Relaxed structures from a DFT study of CH3C(CH2)CH3 adsorbed on Si-terminated Mo3Si(110) precovered with 14.8 Si per nm²

They can include metastable forms and reference structures, such as a clean host or a free molecule. Learned potentials proposed many of the starting structures, and made any amorphous part.

A slab (C4H8Mo48Si44), relaxed in rev-vdW-DF2 with the first 32 atoms held:
104
Lattice="11.9807 0 0 -3.9936 11.2955 0 0 0 25" pbc="T T F"
Si 5.99 0 6
Si 9.984 1.412 6
Si 1.997 2.824 6
Si 5.99 4.236 6
Si -1.997 5.648 6
Si 1.997 7.06 6
Si 5.99 8.472 6
Si -1.997 9.884 6
Mo 0.499 0.706 6.865
Mo 3.494 0.706 6.865
Mo -0.499 3.53 6.865
Mo 8.486 3.53 6.865
Mo 4.493 6.354 6.865
Mo 7.488 6.354 6.865
Mo 0.499 9.178 6.865
Mo 3.494 9.178 6.865
Mo 7.987 0.706 7.729
Mo 5.99 2.118 7.729
Mo 3.994 3.53 7.729
Mo 1.997 4.942 7.729
Mo 0 6.354 7.729
Mo -1.997 7.766 7.729
Mo 7.987 9.178 7.729
Mo 5.99 10.589 7.729
Mo 1.498 2.118 8.594
Mo 10.483 2.118 8.594
Mo 6.489 4.942 8.594
Mo 9.485 4.942 8.594
Mo 2.496 7.766 8.594
Mo 5.491 7.766 8.594
Mo -1.498 10.589 8.594
Mo 1.498 10.589 8.594
Si 3.995 1.398 9.415
Si -0.016 4.248 9.448
Si 3.982 5.649 9.442
Si 3.991 9.866 9.438
Si 7.988 11.29 9.434
Si 7.999 2.831 9.472
Si 7.996 7.053 9.47
Si -0.01 8.469 9.457
Mo 9.437 0.652 10.28
Mo 6.539 0.764 10.321
Mo 5.472 3.468 10.301
Mo 2.515 3.573 10.329
Mo -1.456 6.428 10.331
Mo -2.514 9.114 10.328
Mo 6.544 9.226 10.304
Mo 1.437 6.32 10.356
Mo 1.979 0.731 11.097
Mo -0.002 2.12 11.105
Mo 5.993 6.358 11.129
Mo 1.973 9.162 11.09
Mo 9.965 3.519 11.207
Mo 7.972 4.939 11.174
Mo 3.972 7.75 11.164
Mo -0.004 10.589 11.157
Mo 4.377 1.988 12.059
Mo 3.61 5.052 12.11
Mo 4.391 10.467 12.117
Mo 7.62 10.725 12.148
Mo 0.373 4.751 12.166
Mo 8.374 7.704 12.241
Mo 7.521 2.192 12.311
Mo -0.362 7.962 12.379
Si 9.968 1.267 12.618
Si 5.903 4.118 12.742
Si -1.994 5.774 12.681
Si 5.982 8.594 12.663
Si -2.05 9.815 12.713
Si 2.069 11.27 12.705
Si 2.023 2.89 12.791
Si 1.918 6.888 12.802
Si 3.025 8.905 13.587
Si 3.678 0.133 13.701
Si 1.287 0.747 13.691
Si 5.016 6.568 13.655
Si -0.994 3.204 13.776
Si 8.68 3.918 13.812
Si 7.34 5.931 13.793
Si 5.613 1.867 14.303
Si 3.9 3.554 14.273
Si -0.336 6.084 14.34
Si 0.857 9.428 14.299
Si 8.525 0.529 14.417
Si 7.357 9.472 14.44
Si 11.101 0.64 14.709
Si 3.039 5.786 14.701
Si -1.576 8.059 14.715
Si 4.907 9.517 14.836
Si 0.936 4.156 14.853
Si 8.233 7.493 15.293
Si 7.598 2.439 15.386
C 0.572 9.265 16.225
C -0.941 9.018 16.264
H -1.502 9.969 16.294
H 1.045 7.127 16.456
H 4.401 0.139 16.552
H 2.433 8.214 16.712
C 1.346 8.106 16.858
C 0.959 10.564 16.942
H 2.037 10.773 16.851
H -1.251 8.432 17.15
H 1.153 8.087 17.947
H 0.721 10.473 18.018

A slab (C4H8Mo48Si44), relaxed in rev-vdW-DF2 with the first 32 atoms held:
104
Lattice="11.9807 0 0 -3.9936 11.2955 0 0 0 25" pbc="T T F"
Si 5.99 0 6
Si 9.984 1.412 6
Si 1.997 2.824 6
Si 5.99 4.236 6
Si -1.997 5.648 6
Si 1.997 7.06 6
Si 5.99 8.472 6
Si -1.997 9.884 6
Mo 0.499 0.706 6.865
Mo 3.494 0.706 6.865
Mo -0.499 3.53 6.865
Mo 8.486 3.53 6.865
Mo 4.493 6.354 6.865
Mo 7.488 6.354 6.865
Mo 0.499 9.178 6.865
Mo 3.494 9.178 6.865
Mo 7.987 0.706 7.729
Mo 5.99 2.118 7.729
Mo 3.994 3.53 7.729
Mo 1.997 4.942 7.729
Mo 0 6.354 7.729
Mo -1.997 7.766 7.729
Mo 7.987 9.178 7.729
Mo 5.99 10.589 7.729
Mo 1.498 2.118 8.594
Mo 10.483 2.118 8.594
Mo 6.489 4.942 8.594
Mo 9.485 4.942 8.594
Mo 2.496 7.766 8.594
Mo 5.491 7.766 8.594
Mo -1.498 10.589 8.594
Mo 1.498 10.589 8.594
Si 7.99 2.817 9.43
Si -0.008 4.241 9.425
Si 3.988 5.649 9.446
Si 7.996 7.061 9.438
Si 3.993 9.885 9.443
Si 7.987 11.282 9.43
Si 4.003 1.403 9.468
Si 0.011 8.488 9.459
Mo 9.461 0.644 10.317
Mo 6.529 0.768 10.335
Mo 5.453 3.495 10.314
Mo 2.534 3.576 10.322
Mo 1.458 6.282 10.322
Mo -1.463 6.407 10.314
Mo -2.532 9.126 10.329
Mo 6.545 9.234 10.328
Mo 1.975 0.716 11.104
Mo -0.016 2.102 11.064
Mo 7.967 4.942 11.139
Mo 5.992 6.386 11.105
Mo 3.983 7.78 11.14
Mo 9.967 3.513 11.191
Mo 1.999 9.197 11.165
Mo -0.019 10.592 11.248
Mo 7.601 2.278 12.128
Mo 0.333 4.737 12.134
Mo 4.378 10.478 12.139
Mo 4.385 2.045 12.209
Mo 3.603 5.065 12.169
Mo 8.477 7.667 12.2
Mo -0.37 7.852 12.158
Mo 7.551 10.721 12.243
Si 6.066 0.192 12.746
Si 9.93 1.337 12.723
Si 1.958 2.884 12.683
Si -1.982 5.705 12.718
Si 1.918 6.874 12.709
Si 6.009 8.566 12.684
Si -2.078 9.837 12.721
Si 5.92 4.087 12.769
Si 7.542 5.777 13.608
Si 5.206 6.453 13.621
Si 1.217 0.805 13.681
Si 3.116 8.8 13.688
Si 0.819 9.531 13.735
Si 3.556 0.302 13.887
Si 10.629 3.437 13.851
Si 8.046 0.772 14.264
Si -0.017 6.291 14.28
Si 3.389 3.809 14.411
Si -1.416 8.357 14.489
Si 6.932 9.65 14.614
Si 6.987 2.834 14.694
Si 0.837 4.038 14.684
Si 11.104 0.802 14.787
Si 3.131 6.328 14.751
Si 8.313 7.75 14.951
Si 4.732 2.025 15.074
Si 8.775 4.381 15.073
Si 4.568 9.951 15.134
H 6.346 5.701 16.32
C 9.093 5.475 16.617
H -1.813 5.721 16.608
C 8.245 6.771 16.661
C 6.788 6.436 17.012
H 6.143 7.331 17.003
H 8.908 4.896 17.542
H -2.123 7.995 17.523
C 8.81 7.725 17.727
H 8.223 8.655 17.791
H 6.749 6.002 18.027
H 8.771 7.234 18.716

A slab (C4H8Mo48Si44), relaxed in rev-vdW-DF2 with the first 32 atoms held:
104
Lattice="11.9807 0 0 -3.9936 11.2955 0 0 0 25" pbc="T T F"
Si 5.99 0 6
Si 9.984 1.412 6
Si 1.997 2.824 6
Si 5.99 4.236 6
Si -1.997 5.648 6
Si 1.997 7.06 6
Si 5.99 8.472 6
Si -1.997 9.884 6
Mo 0.499 0.706 6.865
Mo 3.494 0.706 6.865
Mo -0.499 3.53 6.865
Mo 8.486 3.53 6.865
Mo 4.493 6.354 6.865
Mo 7.488 6.354 6.865
Mo 0.499 9.178 6.865
Mo 3.494 9.178 6.865
Mo 7.987 0.706 7.729
Mo 5.99 2.118 7.729
Mo 3.994 3.53 7.729
Mo 1.997 4.942 7.729
Mo 0 6.354 7.729
Mo -1.997 7.766 7.729
Mo 7.987 9.178 7.729
Mo 5.99 10.589 7.729
Mo 1.498 2.118 8.594
Mo 10.483 2.118 8.594
Mo 6.489 4.942 8.594
Mo 9.485 4.942 8.594
Mo 2.496 7.766 8.594
Mo 5.491 7.766 8.594
Mo -1.498 10.589 8.594
Mo 1.498 10.589 8.594
Si 11.971 0.002 9.441
Si -0.006 4.221 9.433
Si 4.003 5.642 9.436
Si 0.003 8.487 9.44
Si 3.987 9.896 9.438
Si 4.006 1.395 9.471
Si 7.981 2.817 9.463
Si 7.993 7.057 9.451
Mo 9.427 0.668 10.342
Mo 6.527 0.784 10.345
Mo 5.472 3.478 10.315
Mo 2.55 3.576 10.305
Mo 1.478 6.294 10.287
Mo -1.473 6.405 10.321
Mo -2.536 9.105 10.321
Mo 6.54 9.217 10.313
Mo 1.975 0.714 11.094
Mo 9.948 3.533 11.124
Mo 7.969 4.946 11.146
Mo 5.989 6.384 11.124
Mo 3.973 7.768 11.1
Mo -0.04 2.103 11.163
Mo 1.99 9.175 11.157
Mo -0.022 10.585 11.222
Mo 0.375 4.816 12.082
Mo -0.368 7.871 12.116
Mo 4.349 10.417 12.132
Mo 4.395 2.053 12.206
Mo 3.611 5.08 12.164
Mo 7.567 10.69 12.152
Mo 8.482 7.644 12.297
Mo 7.611 2.318 12.4
Si 6.022 0.138 12.713
Si 1.986 2.941 12.657
Si 5.934 4.154 12.724
Si 1.936 6.887 12.699
Si 5.974 8.527 12.673
Si -2.088 9.823 12.701
Si 9.89 1.222 12.784
Si -1.942 5.663 12.757
Si 1.044 0.913 13.617
Si -0.912 3.209 13.586
Si 5.286 6.365 13.684
Si 2.987 8.84 13.708
Si 3.349 0.304 13.779
Si 7.658 5.764 13.803
Si 0.703 9.575 13.773
Si -0.024 6.258 14.25
Si 7.884 0.419 14.319
Si 8.86 3.748 14.251
Si 3.34 3.834 14.428
Si 7.41 9.367 14.407
Si -1.419 8.269 14.456
Si 3.169 6.297 14.736
Si 11.05 0.457 14.797
Si 6.551 2.292 14.813
Si 0.894 4.105 14.79
Si 4.909 9.614 14.849
Si 4.297 1.876 15.23
Si 8.484 7.493 15.281
C 8.769 3.334 16.123
H 6.56 5.052 16.247
H 9.444 2.482 16.317
C 7.321 2.991 16.484
H 9.161 4.2 16.689
C 6.536 4.218 16.964
H 5.479 3.97 17.157
H 7.829 1.012 17.295
C 7.239 1.902 17.561
H 6.198 1.581 17.736
H 6.971 4.583 17.911
H 7.629 2.3 18.514

A slab (C4H8Mo48Si44), relaxed in rev-vdW-DF2 with the first 32 atoms held:
104
Lattice="11.9807 0 0 -3.9936 11.2955 0 0 0 25" pbc="T T F"
Si 5.99 0 6
Si 9.984 1.412 6
Si 1.997 2.824 6
Si 5.99 4.236 6
Si -1.997 5.648 6
Si 1.997 7.06 6
Si 5.99 8.472 6
Si -1.997 9.884 6
Mo 0.499 0.706 6.865
Mo 3.494 0.706 6.865
Mo -0.499 3.53 6.865
Mo 8.486 3.53 6.865
Mo 4.493 6.354 6.865
Mo 7.488 6.354 6.865
Mo 0.499 9.178 6.865
Mo 3.494 9.178 6.865
Mo 7.987 0.706 7.729
Mo 5.99 2.118 7.729
Mo 3.994 3.53 7.729
Mo 1.997 4.942 7.729
Mo 0 6.354 7.729
Mo -1.997 7.766 7.729
Mo 7.987 9.178 7.729
Mo 5.99 10.589 7.729
Mo 1.498 2.118 8.594
Mo 10.483 2.118 8.594
Mo 6.489 4.942 8.594
Mo 9.485 4.942 8.594
Mo 2.496 7.766 8.594
Mo 5.491 7.766 8.594
Mo -1.498 10.589 8.594
Mo 1.498 10.589 8.594
Si 3.976 1.395 9.436
Si -0.012 8.478 9.436
Si 3.978 9.872 9.418
Si 0.008 0.009 9.452
Si 7.983 2.829 9.473
Si -0.005 4.232 9.47
Si 4.003 5.656 9.46
Si 8.002 7.06 9.451
Mo 9.429 0.667 10.276
Mo 6.512 0.777 10.327
Mo 5.458 3.495 10.308
Mo 2.522 3.584 10.309
Mo 1.493 6.309 10.339
Mo -1.46 6.398 10.31
Mo -2.533 9.126 10.34
Mo 6.539 9.239 10.264
Mo 6.001 6.389 11.131
Mo 1.956 9.181 11.1
Mo 1.965 0.695 11.184
Mo -0.029 2.105 11.19
Mo 9.952 3.528 11.158
Mo 7.969 4.958 11.179
Mo 3.937 7.775 11.157
Mo -0.025 10.595 11.206
Mo 4.382 2.008 12.076
Mo -0.337 7.897 12.123
Mo 4.353 10.495 12.055
Mo 0.424 4.848 12.156
Mo 3.599 5.047 12.224
Mo 8.364 7.647 12.22
Mo 7.573 10.638 12.181
Mo 7.602 2.185 12.307
Si 5.948 8.595 12.572
Si 6.042 0.098 12.734
Si 9.979 1.228 12.684
Si 2.025 2.959 12.729
Si 5.935 4.083 12.749
Si -1.914 5.794 12.734
Si 1.999 6.996 12.823
Si -2.075 9.694 12.795
Si 5.189 6.346 13.554
Si 3.166 0.368 13.662
Si 0.81 1.032 13.693
Si -0.653 3.139 13.685
Si 1.01 9.514 13.725
Si 8.974 3.783 13.762
Si 7.539 5.739 13.755
Si 3.365 8.918 13.757
Si 5.747 1.933 14.304
Si -0.042 6.511 14.272
Si 8.503 0.298 14.366
Si 3.725 3.245 14.399
Si 7.262 9.063 14.533
Si 2.824 5.494 14.708
Si -0.981 8.682 14.755
Si 10.954 0.108 14.89
Si 8.83 7.365 14.912
Si 0.673 4.512 15.14
Si 5.103 8.059 15.146
Si 7.794 2.334 15.325
H 5.799 5.223 16.269
C 3.3 6.37 16.379
H 2.484 7.112 16.468
C 4.649 7.036 16.731
H 3.085 5.59 17.137
C 5.699 5.975 17.068
H 6.693 6.415 17.239
H 3.736 8.79 17.692
C 4.468 7.998 17.915
H 5.398 5.442 17.988
H 5.421 8.48 18.186
H 4.108 7.445 18.8

A slab (C4H8Mo48Si44), relaxed in rev-vdW-DF2 with the first 32 atoms held:
104
Lattice="11.9807 0 0 -3.9936 11.2955 0 0 0 25" pbc="T T F"
Si 5.99 0 6
Si 9.984 1.412 6
Si 1.997 2.824 6
Si 5.99 4.236 6
Si -1.997 5.648 6
Si 1.997 7.06 6
Si 5.99 8.472 6
Si -1.997 9.884 6
Mo 0.499 0.706 6.865
Mo 3.494 0.706 6.865
Mo -0.499 3.53 6.865
Mo 8.486 3.53 6.865
Mo 4.493 6.354 6.865
Mo 7.488 6.354 6.865
Mo 0.499 9.178 6.865
Mo 3.494 9.178 6.865
Mo 7.987 0.706 7.729
Mo 5.99 2.118 7.729
Mo 3.994 3.53 7.729
Mo 1.997 4.942 7.729
Mo 0 6.354 7.729
Mo -1.997 7.766 7.729
Mo 7.987 9.178 7.729
Mo 5.99 10.589 7.729
Mo 1.498 2.118 8.594
Mo 10.483 2.118 8.594
Mo 6.489 4.942 8.594
Mo 9.485 4.942 8.594
Mo 2.496 7.766 8.594
Mo 5.491 7.766 8.594
Mo -1.498 10.589 8.594
Mo 1.498 10.589 8.594
Si 3.984 1.407 9.44
Si 8 2.835 9.406
Si -0.003 4.234 9.441
Si 3.99 9.866 9.441
Si -3.989 11.294 9.443
Si 3.997 5.648 9.451
Si 7.995 7.051 9.46
Si -0.006 8.487 9.451
Mo 9.458 0.619 10.268
Mo 6.518 0.717 10.299
Mo 5.457 3.507 10.311
Mo 2.536 3.586 10.306
Mo 1.465 6.298 10.303
Mo -1.459 6.411 10.313
Mo -2.54 9.129 10.334
Mo 6.53 9.214 10.313
Mo 1.993 0.678 11.143
Mo 9.989 3.559 11.14
Mo 3.987 7.761 11.113
Mo 0.008 2.116 11.162
Mo 7.959 4.944 11.207
Mo 5.972 6.358 11.165
Mo 2.001 9.178 11.166
Mo 0.02 10.601 11.224
Mo 7.612 2.232 11.966
Mo 4.449 2.003 12.103
Mo 0.372 4.876 12.133
Mo -0.396 7.918 12.142
Mo 8.363 7.628 12.184
Mo 4.444 10.455 12.189
Mo 7.604 10.647 12.16
Mo 3.528 5.053 12.262
Si 9.927 1.294 12.591
Si 2.085 2.921 12.67
Si 1.943 6.981 12.677
Si 6 8.545 12.696
Si 6.166 0.216 12.814
Si 5.856 4.054 12.794
Si -1.929 5.841 12.775
Si -2.072 9.719 12.798
Si 3.132 0.523 13.633
Si 0.77 1.123 13.627
Si -0.784 3.127 13.597
Si 8.846 3.796 13.672
Si 5.099 6.411 13.699
Si 2.89 9.095 13.677
Si 0.664 9.797 13.732
Si 7.356 5.765 13.76
Si 0.111 6.574 14.274
Si 7.744 9.044 14.337
Si 5.407 2.215 14.435
Si 9.284 0.198 14.584
Si 7.703 1.943 14.567
Si 2.506 4.144 14.672
Si 2.977 6.481 14.795
Si -1.016 8.583 14.845
Si 4.961 9.14 14.839
Si 8.893 7.085 14.935
Si 0.226 4.464 15.216
Si 7.585 11.205 15.251
H 2.593 2.11 15.985
C 3.201 3.032 16.064
H 5.316 4.788 16.144
C 4.682 2.681 16.169
H 4.323 0.575 16.706
H 6.562 3.668 16.748
C 5.477 3.867 16.728
H 2.865 3.533 16.996
C 4.876 1.453 17.079
H 5.939 1.177 17.169
H 5.153 4.068 17.765
H 4.5 1.683 18.092

A slab (Mo48Si44), relaxed in rev-vdW-DF2 with the first 32 atoms held:
92
Lattice="11.9807 0 0 -3.9936 11.2955 0 0 0 25" pbc="T T F"
Si 5.99 0 6
Si 9.984 1.412 6
Si 1.997 2.824 6
Si 5.99 4.236 6
Si -1.997 5.648 6
Si 1.997 7.06 6
Si 5.99 8.472 6
Si -1.997 9.884 6
Mo 0.499 0.706 6.865
Mo 3.494 0.706 6.865
Mo -0.499 3.53 6.865
Mo 8.486 3.53 6.865
Mo 4.493 6.354 6.865
Mo 7.488 6.354 6.865
Mo 0.499 9.178 6.865
Mo 3.494 9.178 6.865
Mo 7.987 0.706 7.729
Mo 5.99 2.118 7.729
Mo 3.994 3.53 7.729
Mo 1.997 4.942 7.729
Mo 0 6.354 7.729
Mo -1.997 7.766 7.729
Mo 7.987 9.178 7.729
Mo 5.99 10.589 7.729
Mo 1.498 2.118 8.594
Mo 10.483 2.118 8.594
Mo 6.489 4.942 8.594
Mo 9.485 4.942 8.594
Mo 2.496 7.766 8.594
Mo 5.491 7.766 8.594
Mo -1.498 10.589 8.594
Mo 1.498 10.589 8.594
Si 7.986 2.822 9.427
Si -0.005 4.247 9.427
Si 3.988 5.648 9.443
Si 3.997 9.887 9.435
Si -3.987 11.276 9.424
Si 4.001 1.403 9.46
Si 7.995 7.067 9.457
Si 0.011 8.489 9.459
Mo 9.472 0.646 10.32
Mo 6.531 0.776 10.336
Mo 5.453 3.494 10.31
Mo 2.541 3.582 10.318
Mo 1.452 6.282 10.325
Mo -1.477 6.415 10.316
Mo -2.531 9.111 10.349
Mo 6.553 9.224 10.338
Mo 1.976 0.724 11.103
Mo -0.019 2.116 11.055
Mo 9.963 3.516 11.143
Mo 7.968 4.954 11.144
Mo 5.985 6.381 11.116
Mo 3.976 7.776 11.126
Mo 2 9.202 11.17
Mo -0.021 10.603 11.232
Mo 7.63 2.259 12.123
Mo 0.326 4.747 12.146
Mo 4.391 10.454 12.109
Mo 4.393 2.042 12.201
Mo 3.61 5.071 12.177
Mo -0.369 7.86 12.152
Mo 7.598 10.736 12.174
Mo 8.467 7.669 12.34
Si 6.068 0.177 12.738
Si 9.97 1.325 12.737
Si 1.971 2.883 12.668
Si 5.954 4.094 12.745
Si -1.975 5.702 12.716
Si 1.925 6.872 12.703
Si 5.984 8.545 12.7
Si -2.042 9.844 12.731
Si 1.26 0.802 13.71
Si 5.292 6.365 13.676
Si 3.071 8.812 13.719
Si 0.769 9.53 13.739
Si 10.496 3.464 13.803
Si 7.651 5.67 13.788
Si 3.619 0.339 13.981
Si 7.965 0.7 14.249
Si 0.091 6.249 14.333
Si -1.54 8.15 14.436
Si 3.327 3.836 14.454
Si 7.328 9.47 14.468
Si 0.777 3.878 14.648
Si 7.132 2.914 14.661
Si 3.152 6.333 14.737
Si 11.131 0.613 14.775
Si 4.869 9.863 14.818
Si 4.838 2.129 14.974
Si 8.343 7.49 15.286
Si 8.92 4.367 15.456
